First-principles data

Within HSE, a neutral molybdenum monovacancy (VMo) (site 3 of 4) in rhombohedral Mo4C3 (space group R3m) (Mo-rich case, periodic cell with 28 atoms) (remark: doubtful: it includes the strain energy of another functional's geometry) is found to have a formation energy of 2.7 eV.
Within HSE, tetragonal Cd3BeTe4 (space group I-42m) is found to have an average volume per atom of 31 Å³/atom.
A (11-20) slab of rhombohedral BiInSe2 (space group R3m) (6.3 Å slab) was studied in GGA-PBEsol, where its electron affinity (EA) equals 4.0 eV.
A substitutional aluminum impurity at the cadmium site (AlCd) (site 3 of 3) in monoclinic Zn4HgCd3S8 (space group Pm) (1 out of 6) was studied in r²SCAN, where its substitution energy E_sub equals -0.3 eV.
Within r²SCAN, a (100) slab of tetragonal In2CuAgS4 (space group I-42m) (5.6 Å slab) is found to have a calculated VBM–CBM gap of 1.5 eV.
A (001) slab of orthorhombic In4IrLa (space group Pmma) (14.9 Å slab) was studied in r2SCAN+SOC, where its electronic DOS in a window of about ±0.2 eV centered on the Fermi energy equals 0.399 states/eV per atom.
Within HSE, the (110) surface of RuNbO4 (space group I41md) (9.6 Å film) (remark: doubtful: it includes the strain energy of another functional's geometry) is found to have a surface formation energy of 1.2 J m⁻².
Within r²SCAN, a substitutional indium impurity at the gold site (InAu) in tetragonal AuPt3 (space group P4/mmm) (25% In doping) (remark: doubtful) is found to have an electronic DOS in a window of about ±0.4 eV centered on the Fermi energy of 1.048 states/eV per atom.
A neutral Sb-on-Ir antisite (site 3 of 3) in Sr2Ir4SnSb3 (space group P-4m2) (30-atom cell) was studied in HSE, where its electronic DOS in a window of about ±0.4 eV centered on the Fermi energy equals 0.407 states/eV per atom.
Experiment gives TiO2 (anatase, I41/amd) an electron affinity of 4.1 eV (conduction band minimum relative to vacuum). A (101) slab of anatase TiO2 (space group I41/amd) (10.5 Å slab) was studied in r2SCAN+D3(BJ)-ATM, where its electron affinity (EA) equals 4.9 eV.
La2Cu4Zn3In (space group P-4m2) was studied in r²SCAN, where its lattice parameter a equals 4.418 Å and its cell length c equals 9.748 Å.
Within PBEsol+DMFT, a (001) slab of Co3Ru2 (around 13 Å thick, {110} surface in the parent cubic setting) is found to have a calculated VBM–CBM gap of 0.0 eV.
Within MACE-MPA-0 (machine-learned potential), tetragonal NbHf2Ge (space group P4/mmm) is found to have an elastic stiffness constant C44 of 69.39 GPa, a ν (Hill average) of 0.331, a polycrystalline P-wave velocity of 4.418 km s⁻¹, a speed of sound (shear waves, polycrystal) of 2.222 km s⁻¹ and a θD from elastic constants of 278.1 K.
A sheet of WMoSSe3 was studied in HSE, where its lattice parameter a equals 3.254 Å, its lattice constant b equals 5.629 Å and its thickness d from the bottommost to the topmost atom equals 3.360 Å.
Within r2SCAN+SOC, a (110) slab of tetragonal RuWTi2 (space group P4/mmm) (10.9 Å slab) is found to have an electronic DOS in a window of about ±0.2 eV centered on the Fermi energy of 1.079 states/eV per atom.
Within HSE, a substitutional iodine impurity at the bromine site (IBr) (2-fold site) in tetragonal ScNaRb2Br6 (space group I4/m) (1 out of 30) is found to have a substitution energy E_sub of 0.7 eV.